First-principles data

With DFT-r2SCAN, we obtain for ScHf3C3N (space group Pm-3m, No. 221) a theoretical density of 10.69 g/cm³, an E_hull (compound itself excluded from the hull) of 120 meV/atom, a cohesion energy of 7.58 eV atom⁻¹ and a DOS at EF of 0.13 per eV per atom. With r²SCAN+U, we obtain for LaBiO3 (space group C2/m) a theoretical density of 7.23 g/cm³ and an E_hull (compound itself excluded from the hull) of 45 meV/atom. Calculations on Zr5Sn4 (space group P63/mcm, No. 193) with DFT (LDA) yield a theoretical density of 8.14 g/cm³, an E_hull (compound itself excluded from the hull) of -45 meV/atom and a DOS at EF of 0.49 per eV per atom. With r²SCAN+rVV10, we obtain for PtTe (space group R-3m, No. 166) a theoretical density of 11.69 g/cm³, an E_hull (compound itself excluded from the hull) of -8 meV/atom, a cohesion energy of 4.68 eV atom⁻¹ and a DOS at EF of 0.44 per eV per atom. Calculations on Mn3Fe2Ge2Si (space group Cmcm, No. 63) with DFT-r2SCAN yield a theoretical density of 7.10 g/cm³, an E_hull (compound itself excluded from the hull) of 19 meV/atom, a cohesion energy of 4.14 eV atom⁻¹ and a DOS at EF of 0.48 per eV per atom. Calculations on CaPtCu4 (space group P-6m2) with DFT-r2SCAN yield a theoretical density of 8.82 g/cm³, an E_hull (compound itself excluded from the hull) of 25 meV/atom, a cohesion energy of 4.21 eV atom⁻¹ and a DOS at EF of 0.28 per eV per atom. With DFT-r2SCAN, we obtain for Y3ReO7 (space group C2221, No. 20) a theoretical density of 6.48 g/cm³, an E_hull (compound itself excluded from the hull) of 21 meV/atom and a cohesion energy of 6.81 eV atom⁻¹. Calculations on wolframite-type InVO4 (space group P2/c) with r²SCAN+rVV10 yield a theoretical density of 5.85 g/cm³, an E_hull (compound itself excluded from the hull) of 29 meV/atom and a cohesion energy of 5.45 eV atom⁻¹. In experiments on InVO4 (phase not stated), the density is 4.61 g/cm³ (crystalline phase). Calculations on K4AlSe3 (space group C2/m, No. 12) with r²SCAN+rVV10 yield a theoretical density of 2.73 g/cm³, an E_hull (compound itself excluded from the hull) of 78 meV/atom and a cohesion energy of 3.18 eV atom⁻¹. With r²SCAN+rVV10, we obtain for AcP (space group Fm-3m) a theoretical density of 6.88 g/cm³, an E_hull (compound itself excluded from the hull) of -246 meV/atom and a cohesion energy of 5.44 eV atom⁻¹. With DFT-r2SCAN, we obtain for VW (space group Imma) a theoretical density of 13.44 g/cm³, an E_hull (compound itself excluded from the hull) of -1 meV/atom, a cohesion energy of 6.40 eV atom⁻¹ and a DOS at EF of 0.83 per eV per atom. With DFT-r2SCAN, we obtain for InPaO4 (space group P2/c) a theoretical density of 8.83 g/cm³, an E_hull (compound itself excluded from the hull) of 7 meV/atom and a cohesion energy of 6.33 eV atom⁻¹.